DFT (PBEsol) run on Ba2NbSnO6 (Fm-3m) (remark: without LO-TO splitting) finished: highest zone-center phonon frequency = 719 cm⁻¹
DFT-LDA run on WTi3C4 (Pmm2) finished: formation energy = -0.2 eV per atom
DFT (r2SCAN) run on Ca2Ag2SeTeF2 (P4mm) finished: static dielectric constant = 17
DFT (r2SCAN) run on ZrV5Sn2 (P-4m2) finished: density = 7.447 g/cm³, mean distance to the nearest neighbour = 2.472 Å, lattice constant a = 5.150 Å, lattice constant c = 4.905 Å, mean distance from the Zr site to its 2 nearest neighbours = 2.452 Å